DFT results

PBEsol predicts that a neutral N interstitial in fcc Ir [Fm-3m] (27-atom cell, from the pure elements) has an E_f of 3.43 eV. HSE06 predicts that a 2D form of platinum disulphide [P-3m1] (layer count 4) has a calculated lowest direct bandgap of 1.623 eV. r²SCAN gives C2TaTi [P4/mmm] an E_form of -0.96 eV atom⁻¹. PBEsol predicts that AgGa4 [Ccce] has a density of electronic states g(E) within roughly 0.4 eV on either side of the Fermi level of 0.345 states/eV per atom. AM05 gives AlGeRu2 [P4/mmm] (remark: doubtful) a density of electronic states g(E) within roughly 0.4 eV on either side of the Fermi level of 0.437 states/eV per atom. PET-OMat-S (machine-learned potential) predicts that a sheet of Hf4Se3STe4 (remark: doubtful: the cell and its end members may not have kept one structure) has a mixing enthalpy ΔH_mix with respect to HfSeTe and HfSTe in the same 2D structure of -0.490 meV per atom. r²SCAN predicts that ordered PbS0.5Se0.5 (110) [P4/mmm] (9.0 Å thick) has a γ_surf of 0.30 J/m². PBE gives Zr-site Y (YZr) in baddeleyite (zirconium(IV) oxide) (on 1 of 8 sublattice sites) a lattice parameter along the a axis of 5.272 angstrom, a b-axis length of 5.263 angstrom, a length of lattice vector c of 5.393 angstrom, a ⟨d_NN⟩ (dopant site, 7-fold coordination) of 2.290 angstrom and a change in average atomic volume of 2.195 %.